At the DFT-r2SCAN level, Co3 Cu1 S8 (space group R-3) shows a Cu-3d N(EF) per eV per Cu atom of 0.33, a Co-3d N(EF) per eV per Co atom of 0.51 and a S-3p N(EF) per eV per S atom of 0.20.

At the r2SCAN+rVV10 level, Ba2 Cr1 S3 (space group Pnma) shows a Ba-5d N(EF) per eV per Ba atom of 0.094, a Cr-3d N(EF) per eV per Cr atom of 1.38 and a S-3p N(EF) per eV per S atom of 0.25.

According to DFT-r2SCAN, C3 Ga3 Nb4 Ti2 (space group C2/c) has a Ti-3d N(EF) per eV per Ti atom of 0.53, a Nb-4d N(EF) per eV per Nb atom of 0.53, a Ga-4s N(EF) per eV per Ga atom of 0.007, a Ga-4p N(EF) per eV per Ga atom of 0.15 and a C-2p N(EF) per eV per C atom of 0.056.

At the DFT-r2SCAN level, Ba12 Pd7 Sr1 (space group R-3) shows a Ba-5d N(EF) per eV per Ba atom of 0.44, a Sr-4d N(EF) per eV per Sr atom of 0.20 and a Pd-4d N(EF) per eV per Pd atom of 0.022.

At the r2SCAN+rVV10 level, Ir1 Sb2 Sr6 (space group P-62m) shows a Sr-4d N(EF) per eV per Sr atom of 0.34, an Ir-5d N(EF) per eV per Ir atom of 0.098, a Sb-5s N(EF) per eV per Sb atom of 0.013 and a Sb-5p N(EF) per eV per Sb atom of 0.10.

According to DFT-r2SCAN, In1 Rh4 V1 Zn2 (space group P4/mmm) has a V-3d N(EF) per eV per V atom of 0.84, a Rh-4d N(EF) per eV per Rh atom of 0.34, a Zn-3d N(EF) per eV per Zn atom of 0.006, an In-5s N(EF) per eV per In atom of 0.011 and an In-5p N(EF) per eV per In atom of 0.10.

According to DFT-r2SCAN, Pd2HfSb (space group P63/mmc) has a Pd-4d N(EF) per eV per Pd atom of 0.30, a Hf-5d N(EF) per eV per Hf atom of 0.96, a Sb-5s N(EF) per eV per Sb atom of 0.034 and a Sb-5p N(EF) per eV per Sb atom of 0.43.

According to DFT-r2SCAN, Ni2Zn (space group C2/m) has a Ni-3d N(EF) per eV per Ni atom of 0.72 and a Zn-3d N(EF) per eV per Zn atom of 0.014.

At the r2SCAN+rVV10 level, tin antimonide (SnSb) (space group Cmcm) shows a Sn-5s N(EF) per eV per Sn atom of 0.080, a Sn-5p N(EF) per eV per Sn atom of 0.24, a Sb-5s N(EF) per eV per Sb atom of 0.037 and a Sb-5p N(EF) per eV per Sb atom of 0.33.

At the DFT-r2SCAN level, N1 Ti1 Zr1 (space group Pmmn) shows a Zr-4d N(EF) per eV per Zr atom of 0.96, a Ti-3d N(EF) per eV per Ti atom of 0.68 and a N-2p N(EF) per eV per N atom of 0.076.

According to DFT-r2SCAN, La5 O12 Ti2 (space group C2/m) has a La-5d N(EF) per eV per La atom of 0.032, a La-4f N(EF) per eV per La atom of 0.043, a Ti-3d N(EF) per eV per Ti atom of 0.018 and an O-2p N(EF) per eV per O atom of 0.60.

According to DFT-r2SCAN, In3 Rh4 Zr2 (space group C2/m) has a Zr-4d N(EF) per eV per Zr atom of 0.36, a Rh-4d N(EF) per eV per Rh atom of 0.28, an In-5s N(EF) per eV per In atom of 0.026 and an In-5p N(EF) per eV per In atom of 0.21.